[DFT (PBEsol)] Hf₃Zr₃NiTe₂ [#189]: phonon contribution to the resistivity at T = 300 K along the best-conducting axis = 13.70 μΩ-cm, electrical resistivity anisotropy ratio (max/min) = 21.25, phonon-limited electrical resistivity at 77 K from the Ziman formula = 6.22 μΩ-cm, phonon-limited (1/ρ)(dρ/dT) at T = 300 K = 0.36 % per K, electron momentum relaxation time at 300 K (Drude model) = 15.7 fs, plasma frequency (PBEsol) = 2.88 eV
[DFT (PBEsol)] NiAs-type TiAs [P63/mmc]: phonon contribution to the resistivity at T = 300 K along the best-conducting axis = 24.83 μΩ-cm, electrical resistivity anisotropy ratio (max/min) = 2.02, phonon-limited electrical resistivity at 77 K from the Ziman formula = 4.89 μΩ-cm, phonon-limited (1/ρ)(dρ/dT) at T = 300 K = 0.38 % per K, electron momentum relaxation time at 300 K (Drude model) = 11.1 fs, plasma frequency (PBEsol) = 3.43 eV
[DFT (PBEsol)] KZn₂Sb₂ [#139]: phonon contribution to the resistivity at T = 300 K along the best-conducting axis = 26.71 μΩ-cm, electrical resistivity anisotropy ratio (max/min) = 58.44, phonon-limited electrical resistivity at 77 K from the Ziman formula = 9.38 μΩ-cm, phonon-limited (1/ρ)(dρ/dT) at T = 300 K = 0.34 % per K, electron momentum relaxation time at 300 K (Drude model) = 6.5 fs, plasma frequency (PBEsol) = 4.34 eV
[DFT (PBEsol)] copper diselenide (CuSe₂) [#166]: phonon contribution to the resistivity at T = 300 K along the best-conducting axis = 18.73 μΩ-cm, electrical resistivity anisotropy ratio (max/min) = 1.52, phonon-limited electrical resistivity at 77 K from the Ziman formula = 4.97 μΩ-cm, phonon-limited (1/ρ)(dρ/dT) at T = 300 K = 0.35 % per K, electron momentum relaxation time at 300 K (Drude model) = 7.7 fs, plasma frequency (PBEsol) = 5.12 eV; vs observed: CuSe2 (phase not stated): plasma energy 5.4 eV (approximate, free-carrier part with interband transitions removed, reflectivity Drude-oscillator fit)
[r2SCAN meta-GGA] Li₂Pt₂H₃ [#65]: phonon contribution to the resistivity at T = 300 K along the best-conducting axis = 3.05 μΩ-cm
[DFT (PBEsol)] LiLaSn₂ [#63]: phonon contribution to the resistivity at T = 300 K along the best-conducting axis = 32.82 μΩ-cm, electrical resistivity anisotropy ratio (max/min) = 4.09, phonon-limited electrical resistivity at 77 K from the Ziman formula = 9.55 μΩ-cm, phonon-limited (1/ρ)(dρ/dT) at T = 300 K = 0.35 % per K, electron momentum relaxation time at 300 K (Drude model) = 11.6 fs, plasma frequency (PBEsol) = 3.06 eV
[DFT (PBEsol)] BaPt2 [Fd-3m]: phonon contribution to the resistivity at T = 300 K along the best-conducting axis = 26.04 μΩ-cm, electrical resistivity anisotropy ratio (max/min) = 1.00, phonon-limited electrical resistivity at 77 K from the Ziman formula = 5.53 μΩ-cm, phonon-limited (1/ρ)(dρ/dT) at T = 300 K = 0.34 % per K, electron momentum relaxation time at 300 K (Drude model) = 13.5 fs, plasma frequency (PBEsol) = 3.73 eV
[DFT (PBEsol)] CsYHg₄ [#191]: phonon contribution to the resistivity at T = 300 K along the best-conducting axis = 59.09 μΩ-cm, electrical resistivity anisotropy ratio (max/min) = 5.68, phonon-limited electrical resistivity at 77 K from the Ziman formula = 19.00 μΩ-cm, phonon-limited (1/ρ)(dρ/dT) at T = 300 K = 0.34 % per K, electron momentum relaxation time at 300 K (Drude model) = 6.2 fs, plasma frequency (PBEsol) = 3.12 eV
[DFT (PBEsol)] Co2Rh2CuB2 [Cmmm]: phonon contribution to the resistivity at T = 300 K along the best-conducting axis = 18.26 μΩ-cm, electrical resistivity anisotropy ratio (max/min) = 2.06, phonon-limited electrical resistivity at 77 K from the Ziman formula = 3.40 μΩ-cm, phonon-limited (1/ρ)(dρ/dT) at T = 300 K = 0.376 % per K, electron momentum relaxation time at 300 K (Drude model) = 12.8 fs, plasma frequency (PBEsol) = 4.03 eV
[DFT (PBEsol)] NaHf₃N₄ [#166]: phonon contribution to the resistivity at T = 300 K along the best-conducting axis = 78.30 μΩ-cm, electrical resistivity anisotropy ratio (max/min) = 18.38, phonon-limited electrical resistivity at 77 K from the Ziman formula = 18.18 μΩ-cm, phonon-limited (1/ρ)(dρ/dT) at T = 300 K = 0.39 % per K, electron momentum relaxation time at 300 K (Drude model) = 3.8 fs, plasma frequency (PBEsol) = 3.34 eV
[DFT (PBEsol)] Sr₂PdAg₃ [#8]: phonon contribution to the resistivity at T = 300 K along the best-conducting axis = 10.27 μΩ-cm, electrical resistivity anisotropy ratio (max/min) = 1.41, phonon-limited electrical resistivity at 77 K from the Ziman formula = 2.47 μΩ-cm, phonon-limited (1/ρ)(dρ/dT) at T = 300 K = 0.34 % per K, electron momentum relaxation time at 300 K (Drude model) = 23.0 fs, plasma frequency (PBEsol) = 4.24 eV
[DFT (PBEsol)] AcNiSi₃ [#107]: phonon contribution to the resistivity at T = 300 K along the best-conducting axis = 9.58 μΩ-cm, electrical resistivity anisotropy ratio (max/min) = 4.19, phonon-limited electrical resistivity at 77 K from the Ziman formula = 1.40 μΩ-cm, phonon-limited (1/ρ)(dρ/dT) at T = 300 K = 0.395 % per K, electron momentum relaxation time at 300 K (Drude model) = 18.0 fs, plasma frequency (PBEsol) = 4.61 eV